DFT results

We ran MACE-MPA-0 (machine-learned potential) on Hf2PtPd in Cmmm and found that its formation energy is -0.83 eV per atom.
When PbCdSn2TeSe3 in Pmmm is calculated with r²SCAN, the density of states within about 0.4 eV of the Fermi level is 0.084 states/eV per atom, the highest zone-centre vibration of the computed cell is 138.1 cm⁻¹ and the energy of mixing from PbCdSn2Se4 and PbCdSn2Te4 in the Pmmm structure is 12.71 meV/atom.
When ZrAuIn2 in P4/mmm is calculated with r²SCAN, the volume is 20.6 Å³ per atom.
When MgZnGeS4 in I-4 is calculated with r²SCAN (remark: without LO-TO splitting), the highest zone-center phonon is 388 cm⁻¹.
We ran HSE06+D3(BJ) on Al2SeS in Cm and found that its theoretical smallest direct gap is 3.088 eV and its hole mass (harmonic mean over directions) is 0.490 m_e.
We ran SevenNet-0 (machine-learned potential) on Pt4Pd3Si in I4/mmm (remark: without LO-TO splitting) and found that its highest zone-center phonon is 195 cm⁻¹.
We ran SevenNet-l3i5 (machine-learned potential) on Sr3MgO in Pm-3m and found that its shear modulus (Hill average) is 17.38 GPa, its Young's modulus (Hill average) is 43.96 GPa, its elastic constant C11 is 50.73 GPa, its elastic constant C12 is 21.34 GPa, its elastic constant C44 is 19.44 GPa and its Poisson's ratio (Hill average) is 0.265.
We ran LDA on MnRuPdAl in F-43m (in the MnRuNiAl lattice) and found that its density of states within about 0.2 eV of the Fermi level is 0.596 states/eV per atom, its mean Fermi velocity is 1.888 10⁵ m/s, its spin polarisation near the Fermi level is 67.19 % and its largest spin moment on one atom is 3.232 μB.
We ran PBEsol on Ag2CdGeTe4 in I-42m and found that its lowest optical phonon at the zone centre (negative if imaginary) is 27.23 cm⁻¹, its mean lattice thermal conductivity at 300 K is 1.330 W/(m K), its lattice thermal conductivity across the c axis at 300 K is 1.393 W/(m K), its lattice thermal conductivity along the c axis at 300 K is 1.206 W/(m K) and its mean lattice thermal conductivity at 300 K with a single isotope of each element is 1.341 W/(m K).
When Zn2SeTe in P-4m2 (uniaxially strained by +0.5% along [001]) is calculated with Stillinger-Weber (force field), the volume is 25.7 Å³ per atom.
When Mo4Al3Pt in Cmm2 is calculated with r²SCAN, the formation energy is -0.25 eV per atom.
When Cd3HgZn2Te6 in Cm (under biaxial strain of +3% in the (100) plane) is calculated with Stillinger-Weber (force field), the lowest optical phonon at the zone centre (negative if imaginary) is 43.82 cm⁻¹.
When BiMoN3 in Cmcm is calculated with M06-SX, the theoretical smallest direct gap is 2.162 eV.
We ran r²SCAN on CsCl2 in I4/mmm (-1.5% uniaxial strain along [100], other dimensions held) and found that its static dielectric constant is 9.4.
We ran HSE06 on GaScIn2N4 in I4/mmm (at 8 GPa) and found that its volume is 11.1 Å³ per atom.
We ran PET-OMAD-S (machine-learned potential) on GaAl5P3Sb3 in Pmm2 and found that its formation energy is -0.30 eV per atom.
We ran r²SCAN on Hf2N2S in P-3m1 (+1.5% uniaxial strain along [0001]) and found that its mean transverse strain is -0.316 %.
When K2NiF4-type C2S in I4/mmm (strained +4.5% in shear between [001] and [100]) is calculated with r²SCAN, the theoretical smallest direct gap is 5.706 eV.
When CsRbHOCl in P1 (-0.75% biaxial strain in the (001) plane) is calculated with r2SCAN+D3(BJ), the theoretical band gap is 3.82 eV.
When Hf2Mo in Cmcm (on the lattice of Ta2Mo) is calculated with SCAN, the density of states within about 0.2 eV of the Fermi level is 1.074 states/eV per atom.
We ran HSE06 on Nb4CoIr3 in I4/mmm and found that its density of states within about 0.4 eV of the Fermi level is 0.698 states/eV per atom, its highest zone-centre vibration of the computed cell is 261.9 cm⁻¹ and its energy of mixing from NbIr and NbCo in the P4/mmm structure is 10.78 meV/atom.
When YSc2In2N5 in Cm (under biaxial strain of +4.5% in the (001) plane) is calculated with r²SCAN (remark: without LO-TO splitting), the highest zone-center phonon is 626 cm⁻¹.
When Cd3ZnS3Te in Pm (+1% biaxial (010) strain at constant perpendicular cell length) is calculated with HSE06, the theoretical band gap is 1.58 eV.
We ran r²SCAN on GaSiO3 in P-31m and found that its volume is 11.4 Å³ per atom.
We ran PET-OMAD-S+D3(BJ) (machine-learned potential) on Ge2TeS2Se in Cm (remark: doubtful: it relaxed to a cell whose proportions differ from the given one's by over 8%) and found that its highest zone-centre vibration of the computed cell is 403.2 cm⁻¹.
When TiTaO4 in I41md is calculated with BEEF-vdW, the volume is 11.6 Å³ per atom.
We ran evGW0@r2SCAN on SnZrI6 in R-3 and found that its theoretical band gap is 2.24 eV.
We ran revTPSS on YTi2N3 in I4/mmm (pressure: 4.5 GPa) and found that its volume is 11.0 Å³ per atom.
When Sn2F3I in Cmcm is calculated with PBEsol, the lowest optical phonon at the zone centre (negative if imaginary) is 25.11 cm⁻¹, the mean electronic relative permittivity is 5.375 and the long-wavelength refractive index (mean over directions) is 2.318.
When CdHgZnS3 in Cm is calculated with DD-r2SCANH, the theoretical smallest direct gap is 2.005 eV.
We ran PET-OMat-S+D3(BJ) (machine-learned potential) on Au3NbS3Te in R3m and found that its elastic constant C44 is 21.37 GPa, its highest zone-centre vibration of the computed cell is 365.2 cm⁻¹, its Poisson's ratio (Hill average) is 0.290, its longitudinal speed of sound in a polycrystal is 2.842 km/s, its transverse speed of sound in a polycrystal is 1.546 km/s and its elastic Debye temperature is 173.5 K.
We ran PBEsol on BeCdGeS3O in P1 (under biaxial strain of -1% in the (010) plane) and found that its theoretical band gap is 1.82 eV.